DFT results

Calculations on Ti2SiTe6 (C2/m) (-2% biaxial strain in the (001) plane) with PBE+D3(BJ) (remark: doubtful) yield a strain energy Es of 6.878 meV atom⁻¹.
With r²SCAN, we obtain for TiCaLiH6 (#216) (on the lattice of LiSrTiH6) a magnetization M of 0.1 μ_B/atom.
With HSE06, we obtain for a freestanding sheet of manganese(II) iodide (+2% uniaxial strain along a shortest lattice vector) an E_vac − E_VBM of 6.5 eV.
Calculations on GeTiO4 (#216) (-3% biaxial strain in the (001) plane) with PBE (remark: without LO-TO splitting) yield a highest phonon wavenumber at q = 0 (without LO–TO splitting) of 1015 cm^-1.
With PBE, we obtain for ReTe2 (Pa-3) (+1.6% biaxial strain in the (110) plane, other dimensions held) a mean NN distance of 2.730 Å, a shortest Te nearest-neighbour distance of 2.721 Å and a longest Te–neighbour distance in the first coordination sphere of 3.054 Å.
With HSE06@PBE, we obtain for Pb3Si3N8 (#146) a calculated E_gap of 1.3 eV.
Calculations on Ga2FeGd (#65) with PBE yield a magnetization M of 2.2 μ_B/atom.
Calculations on AlAuCa6 (#12) with PBE yield a DOS near EF (about ±0.2 eV) of 1.017 states/eV per atom.